Computed values

When TiSn₃S₅Se₃ [No. 156] is calculated with rVV10, the volume is 23.9 Å3/atom.
We ran WC on Al₂GeSiO₇ [No. 8] and found that its me* is 0.44 m_0.
We ran GGA-PBE on L12 Au₃Cu and found that its longitudinal sound speed in the polycrystalline material is 3.211 km/s, its transverse sound velocity vt of the polycrystalline aggregate is 1.282 km/s and its elastic-constant Debye temperature TD is 169.3 K.
When InAu [No. 221] is calculated with PBE+D3(BJ) (remark: doubtful), the average vF is 9.960 10⁵ m/s.
When In2GaAlS6 [P-6m2] is calculated with GGA-PBEsol, the lowest zone-centre optic mode frequency (negative when imaginary) is -120.4 1/cm.
When Sc₂InN₃ [No. 71] (cell parameters taken from YSc₂N₃) is calculated with GGA-PBE, the average nearest-neighbor distance is 2.281 Å and the average In-site bond length (6 nearest neighbors) is 2.374 Å.
We ran vdW-DF2 on hexagonal close-packed lutecium and found that its DOS within ~0.2 eV of EF is 1.782 states/eV per atom and its average vF is 2.837 10⁵ m/s.
We ran MS2 on TaVC₂ [No. 187] and found that its DOS within ~0.2 eV of EF is 0.452 states/eV per atom and its average vF is 4.011 10⁵ m/s.